{"compound": "low-density amorphous InGaZnO4 (5.53 g/cm³)", "system": "Zn atom (with a share of the trapped electrons; neighbours O at 2.03, 2.05 and 2.09 Å; nearest metal In at 2.57 Å; 2.01 Å from the defect) at an O vacancy holding one H (charge -1; as H on metal; the missing O was bonded to 3 In and 1 Zn; nearest metals In at 1.7 Å, Zn at 2.0 Å, In at 2.5 Å, In at 2.7 Å and In at 2.8 Å)", "method": "r2SCAN", "remark": "not checked against measurements; a learned potential made the glass; it may ionize in a larger cell; metals trap two of the electrons, and in HSE06 such forms are almost never as stable as charge +1; without the cell's charged background, about 0.2 eV higher per unit of positive charge; with the core hole its sign may differ", "Zn 1s binding energy shift without final-state effects, relative to the Zn average in the defect-free film [eV]": 0.73, "defect-induced initial-state shift in the Zn 1s binding energy of the same atom [eV]": 0.19}